DFT results

| formula | space group | functional | result | expt. |
|---|---|---|---|---|
| orthorhombic As4Cd2Si | Pnma | r²SCAN shifted to the HSE06 gap | RI at 589 nm (along a) 3.94; refractive index n_b at 589 nm 3.78; n_c(589 nm) 4.41 | - |
| monoclinic Ba3CaCu6La2O13 | Cm | r²SCAN shifted to the HSE06 gap | 589 nm index of refraction with vibration direction nearly normal to (001) 2.27; refractive index for 589 nm light polarised at an angle of 3° to the a-axis 2.53; refractive index n_b at 589 nm 2.85 | - |
| trigonal CaIO6Y | P-31c | r²SCAN shifted to the HSE06 gap | ordinary-ray index of refraction at a wavelength of 589 nm 1.86; n_c(589 nm) 1.78 | - |
| tetragonal AgAl5Se8 | P-42m | r²SCAN+rVV10 shifted to the HSE06 gap | ordinary-ray index of refraction at a wavelength of 589 nm 2.51; n_c(589 nm) 2.55 | - |
| tetragonal GeO4V | I-4 | r²SCAN+U shifted to the HSE06 gap | ordinary-ray index of refraction at a wavelength of 589 nm 1.76; n_c(589 nm) 1.75 | - |
| triclinic N2OZr2 | P1 | r²SCAN shifted to the HSE06 gap | RI at 589 nm (46° from the c axis) 2.67; refractive index for 589 nm light polarised at an angle of 45° to the a-axis 2.70; RI at 589 nm (55° from the c axis) 2.72 | - |
| monoclinic C4H14I6N2Pb | P2_1/c | r²SCAN shifted to the HSE06 gap+SOC | RI at 589 nm (28° from the c axis) 2.21; refractive index n_b at 589 nm 2.26; refractive index for 589 nm light polarised at an angle of 20° to the a-axis 2.36 | - |
| rhombohedral NaSe2Tb | R-3m | r²SCAN+rVV10 shifted to the HSE06 gap | ordinary-ray index of refraction at a wavelength of 589 nm 2.57; n_c(589 nm) 2.40 | - |
| TlBeBr3 | C2/m | r²SCAN+rVV10 shifted to the HSE06 gap | refractive index for 589 nm light polarised at an angle of 20° to the a-axis 2.04; RI at 589 nm (23° from the c axis) 2.07; refractive index n_b at 589 nm 2.07 | - |
| monoclinic Br2CeCl4Tl2 | C2/m | r²SCAN+rVV10 shifted to the HSE06 gap | refractive index n_b at 589 nm 2.10; RI at 589 nm (5° from the c axis) 2.13; index of refraction at 589 nm approximately perpendicular to the bc-plane 2.18 | - |
| orthorhombic Ag2NdS3Tl | Pnma | r²SCAN shifted to the HSE06 gap | RI at 589 nm (along a) 2.98; refractive index n_b at 589 nm 3.04; n_c(589 nm) 2.96 | - |
| tetragonal CuOSeY | P4/nmm | r²SCAN shifted to the HSE06 gap | ordinary-ray index of refraction at a wavelength of 589 nm 2.81; n_c(589 nm) 2.67 | - |
| rhombohedral AlO2Tl | R32 | r²SCAN shifted to the HSE06 gap | ordinary-ray index of refraction at a wavelength of 589 nm 2.34; n_c(589 nm) 2.24 | - |
| triclinic C15H10BF2N3O2 | P-1 | r²SCAN+rVV10 shifted to the HSE06 gap | RI at 589 nm (40° from the c axis) 1.68; refractive index for 589 nm light polarised at an angle of 41° to the a-axis 2.25; n(589 nm) at 41° from the b axis 3.59 | - |
| rhombohedral Cr8CuFe2NiS16 | R3m | r²SCAN shifted to the HSE06 gap | ordinary-ray index of refraction at a wavelength of 589 nm 2.56; n_c(589 nm) 2.73 | - |
| monoclinic C6H7Br2N | P2_1/c | r²SCAN+rVV10 shifted to the HSE06 gap | RI at 589 nm (3° from the c axis) 1.79; refractive index n_b at 589 nm 1.93; index of refraction at 589 nm approximately perpendicular to the bc-plane 1.98 | - |
| triclinic C13H11ClN2O2 | P-1 | r²SCAN+rVV10 shifted to the HSE06 gap | n(589 nm) at 23° from the b axis 1.70; refractive index for 589 nm light polarised at an angle of 18° to the a-axis 1.83; RI at 589 nm (22° from the c axis) 2.11 | - |
| triclinic MnMoO3(SeO3)·H2O | P-1 | r²SCAN+U shifted to the HSE06 gap | refractive index for 589 nm light polarised at an angle of 51° to the a-axis 1.97; refractive index for 589 nm light polarised at an angle of 42° to the a-axis 2.13; n(589 nm) at 41° from the b axis 2.21 | - |
| KIF4 | I4/mcm | r²SCAN shifted to the HSE06 gap | ordinary-ray index of refraction at a wavelength of 589 nm 1.58; n_c(589 nm) 1.71 | - |
| trigonal Bi2S6Sr5Te2 | P-3m1 | r²SCAN+rVV10 shifted to the HSE06 gap | ordinary-ray index of refraction at a wavelength of 589 nm 3.49; n_c(589 nm) 3.10 | - |
| monoclinic AgScTe2 | P2/m | r²SCAN+rVV10 shifted to the HSE06 gap | RI at 589 nm (3° from the c axis) 3.53; index of refraction at 589 nm approximately perpendicular to the bc-plane 3.99; refractive index n_b at 589 nm 4.01 | - |
| monoclinic CrN5Sr5 | C2/m | r²SCAN shifted to the HSE06 gap | index of refraction at 589 nm approximately perpendicular to the bc-plane 2.25; refractive index n_b at 589 nm 2.38; RI at 589 nm (8° from the c axis) 2.89 | - |
| CsHgBr2 | I-42m | r²SCAN+rVV10 shifted to the HSE06 gap | ordinary-ray index of refraction at a wavelength of 589 nm 2.29; n_c(589 nm) 2.48 | - |
| monoclinic GaSe | C2/m | r²SCAN+rVV10 shifted to the HSE06 gap | 589 nm index of refraction with vibration direction nearly normal to (001) 2.79; refractive index n_b at 589 nm 2.87; refractive index for 589 nm light polarised at an angle of 7° to the a-axis 3.26 | GaSe (phase not stated): refractive index 2.9 (single crystal, at 1152.3 nm, in the basal plane) |